Formula; Symmetry; Case; Method; Remark; Result
rhombohedral MoSeTe; R3m, No. 160; ultrathin sheet, layer count 3; PBE+D3(BJ); doubtful; EA 5.04 eV
Sr2AgAuBi2; P-6m2; (11-20) surface, 7.4 Å film; DFT (PBE); doubtful; work function 3.89 eV